Calculated properties

[RPBE//rev-vdW-DF2] reaction 6 RuSi(s) + Si3H8(g) → 3 Ru2Si3(s) + 4 H2(g) (remark: not checked against measurements): reaction energy from total electronic energies = -1.89 eV, Gibbs free energy of reaction at 200 °C and 1 bar partial pressure of each gas = -3.24 eV, Gibbs free energy of reaction at 300 °C and 1 bar partial pressure of each gas = -3.49 eV, Gibbs free energy of reaction at 400 °C and 1 bar partial pressure of each gas = -3.75 eV
[DD-RSH-CAM] rutile germania (P4_2/mnm, #136), carbon replacing germanium (CGe): ZPL (e⁻ capture at q = +1) = 3.30 eV, lattice relaxation energy for electron capture by the +1 charge state = 1.41 eV, average phonon energy ⟨ħω⟩ for electron trapping at a defect of charge +1 = 75 meV, lower-bound Huang-Rhys factor for capture of an electron by the defect with charge +1 = 18.7, classical barrier height E_b for radiationless electron capture at defect charge +1 = 0.63 eV, luminescence peak if a centre of charge +1 captures an electron radiatively = 1.89 eV
[rev-vdW-DF2//r2SCAN+rVV10] TiN(100) (clean surface), H2 adsorbed on a full inhibitor layer of acetylacetone (enol) (bound by Hacac → C5H7O2* + ½ H2; 3.4 per nm²), lateral cell area: 1.78 nm² (remark: r2SCAN+rVV10 missed its lab check on layers' densities and losses): molecular E_ads, negative for exothermic adsorption = -0.17 eV
[r2SCAN+rVV10//rev-vdW-DF2] the reaction cyclo[CCHCHCHCH]* → CHCHCHCHC* on Al/Ni-terminated NiAl(110) (remark: not checked against measurements): ΔE_rxn (species adsorbed separately) = 0.12 eV
[HSE] IGZO (P2/m, #10), zinc-tin pair (ZnGa–SnIn), Ga and Zn ordered in rows, charge +1, spin 1/2, on the In site with 6 O at a mean 2.19 Å, about Cs symmetry, nucleus: Ga with 5 O at 1.89 to 2.00 Å, 1.94 Å from the atom with the most spin: e²qQ/h for ⁶⁹Ga = 23.6 MHz, η_Q = 0.07, spin density integrated over the atom's Voronoi cell = -0.011 electrons, site-projected net spin of s character (PAW sphere) = -0.004 electrons, atomic p spin population ρ_p (PAW sphere) = -0.009 electrons, integrated d spin density inside the atomic PAW sphere = -0.001 electrons
[r2SCAN+rVV10//rev-vdW-DF2] surface step SiHOC(CF3)(CHC(CF3)(O))* → SiOC(CF3)(CHC(CF3)(O))* + H* on the Ir(211) surface (remark: not checked against measurements): ΔE_rxn (species adsorbed separately) = -1.33 eV
[HSE] hafnia (Pca2_1, #29), carbon replacing hafnium (CHf) (remark: a further charge may be stable; the carriers may be the host's own; a charge may not be stable): highest thermodynamically stable charge state = 4 e
[r2SCAN+rVV10] Si(100)-(2×1), with one H on each dimer atom, reaction Si-H* + Si2Cl6 → Si-Cl* + SiH(SiCl3)Cl2, 1.18 nm² cell (remark: not checked against measurements): reaction energy to the adsorbed products, relative to the separated reactants = -0.34 eV, overall reaction energy, separated reactants to separated products = 0.04 eV, ΔE_des (gaseous product) = 0.38 eV
[optB88-vdW//rev-vdW-DF2] AlClF2* → AlF2* + Cl* on Al/Rh-terminated RhAl(110) (remark: this method puts whole depositions too far uphill): ΔE_rxn (species adsorbed separately) = -0.05 eV
[LAK ΔSCF on r2SCAN geometries] amorphous InGaZnO_x (In/Ga/Zn molar ratio 1/3/2), O atom (neighbours Ga at 1.92 Å (which has 4 O), Ga at 1.97 Å (4 O), In at 2.18 Å (5 O); 2.51 Å from the defect) at an O vacancy (charge +2; the missing O was bonded to 1 In and 2 Ga; nearest metals Ga at 2.3 Å, In at 2.3 Å, Ga at 2.8 Å, Ga at 3.2 Å and Ga at 3.2 Å) (remark: not checked against measurements; a learned potential made the glass; without the cell's charged background, about 0.2 eV higher per unit of positive charge): O 1s core-level binding energy shift relative to the O average in the defect-free film = 0.56 eV
[PBEsol + Boltzmann transport with a constant mean free path] PdAsSe (P213), r2SCAN structure (remark: the same calculation in r2SCAN missed its lab check; the mean Hall coefficient's sign depends on the scattering that is assumed): normal Hall coefficient at 295 K (low field, negative for n-type conduction) = 2.15 ×10⁻¹⁰ m³/C
[B2GP-PLYP-D3(BJ)//ωB97X-D3(BJ)] dipolar dissociation (DD) channel e⁻ + SiO(OH)2 → O⁻ + [Si(OH)2]⁺ + e⁻ (gas phase) (remark: not checked against measurements): thermochemical threshold at 0 K = 13.34 eV
[harmonic transition-state theory on RPBE//rev-vdW-DF2] the reaction CH2CCH* → CH2CC* + H* on Cu(111): 200 °C forward rate constant, log10(k/s⁻¹) = -1.1, 300 °C forward rate constant, log10(k/s⁻¹) = 1.4, 400 °C forward rate constant, log10(k/s⁻¹) = 3.1, log10 of the reverse reaction rate per site in s⁻¹ at unit coverages and 300 °C = 4.8
[rev-vdW-DF2] surface reaction H2O_ads + F_ads → HF_ads + OH_ads on Al-terminated θ-CuAl2(001) (remark: not checked against measurements): ΔE_rxn (species adsorbed separately) = 0.65 eV
[LAK on r2SCAN geometries] amorphous In-Zn-O with In:Zn = 1:1, O atom (neighbours Zn at 2.05 Å (which has 4 O), Zn at 2.07 Å (4 O), In at 2.26 Å (6 O), In at 2.37 Å (6 O); 3.35 Å from the defect) at an O vacancy holding one H (charge -1; as H on metal; the missing O was bonded to 4 In; nearest metals In at 1.9 Å, In at 2.1 Å, In at 2.3 Å, In at 2.6 Å and Zn at 3.1 Å) (remark: such values missed their lab check; a learned potential made the glass; it may ionize in a larger cell; metals trap two of the electrons, and in HSE06 such forms are almost never as stable as charge +1): ¹⁷O C_Q = 2.83 MHz, asymmetry parameter η of the electric field gradient tensor = 0.64
[scalar-relativistic Hartree-Fock] neutral Te atom interacting with a neutral Ta atom in vacuum, lowest state found, impact parameter b = 0, vs. E_cm (remark: not checked against measurements; lacks spin-orbit coupling, which matters here): internuclear separation at closest approach for E = 1 eV = 2.083 Å, internuclear separation at closest approach for E = 3 eV = 2.003 Å, internuclear separation at closest approach for E = 10 eV = 1.818 Å, internuclear separation at closest approach for E = 30 eV = 1.578 Å, internuclear separation at closest approach for E = 100 eV = 1.272 Å
[HSE] B-tantala (C2/c, #15), beryllium replacing tantalum (BeTa), using elemental reference phases for the atomic chemical potentials (remark: a hybrid suits this metal reservoir poorly; not checked against measurements): formation energy for E_F in the middle of the band gap = 6.04 eV, energetically most favorable charge state, Fermi level halfway between VBM and CBM = -3 e, ΔE_f(q = -3) with the Fermi energy at the VBM = 13.18 eV
[r2SCAN+rVV10] wurtzite-structure Al0.67Sc0.33N with 16.7% of its cation sites occupied by Gd, σ = 0, single SQS configuration, Al24Sc16Gd8N48 (remark: not checked against measurements): a-axis length = 3.402 Å, c-axis lattice parameter = 5.062 Å
[one-shot HSE06 on r2SCAN+rVV10 orbitals and geometries] m-ZrO2 (110) slab in vacuum (P21/c, 4 cation layers), uncovered surfaces (remark: not checked against measurements; the k-mesh can miss a band edge): IP (average of both sides) = 6.96 eV, average electron affinity (EA) of the top and bottom surfaces = 1.55 eV, calculated bandgap energy (counting any surface states) = 5.41 eV
[rev-vdW-DF2] N–O bond cleavage in adsorbed NO, leaving N* and O*, on CoSi2(111) with Si termination (remark: this method missed its lab check): activation energy (E_a) relative to the adsorbed reactant state = 0.51 eV
[HSE] In_Hf point defect close to the interface of amorphous HfO2 on amorphous InGaZn4O7, a-HfO2 side, 1.1 Å from interface 1, site with 7 O nearest neighbors (remark: one site in one model; the glass itself may hold the carrier; this method missed its lab check): (0/-1) charge transition level above the a-InGaZn4O7 VBM = 0.52 eV, E_C − E_t (0/-1, a-InGaZn4O7) = 1.96 eV, (0/-1) charge transition level above the a-HfO2 VBM = 0.25 eV, E_C − E_t (0/-1, a-HfO2) = 5.30 eV
[r2SCAN-D4/SMD//B3LYP-D4 with no outer waters and a literature proton hydration energy] acid dissociation [NbOF2(OH)2(H2O)]⁻ ⇌ [NbOF2(OH)3]²⁻ + H⁺ in aqueous solution (remark: the same calculation in ωB97M-V/SMD missed its lab check; the method's mean absolute error on like measurements is 4.0 log units): −log K_a at 25 °C = 12.4
[ωB97M-V//PBE0-D3(BJ)] gas-phase reaction GaH2Me → GaH2 + Me (remark: not checked against measurements): bond dissociation enthalpy at 298 K = 317.1 kJ/mol, ΔG_r at 298 K and 1 bar = 273 kJ/mol, ΔG_r at 500 K and 1 bar = 241 kJ/mol, ΔG_r at 700 K and 1 bar = 210 kJ/mol
[LAK on r2SCAN geometries] amorphous InGaZnO_x (In/Ga/Zn molar ratio 4/2/3), Zn atom (neighbours O at 1.93, 2.03, 2.31 and 2.31 Å; H at 1.61 Å; nearest metal In at 3.16 Å; 1.61 Å from the defect) at an O vacancy holding one H (charge -1; as H on metal; the missing O was bonded to 3 In and 1 Zn; nearest metals In at 1.9 Å, In at 2.2 Å, In at 2.2 Å, In at 2.4 Å and Zn at 2.9 Å) (remark: such values missed their lab check; a learned potential made the glass; it may ionize in a larger cell; metals trap two of the electrons, and in HSE06 such forms are almost never as stable as charge +1): ⁶⁷Zn quadrupolar coupling constant C_Q = 26.3 MHz, asymmetry parameter η of the electric field gradient tensor = 0.26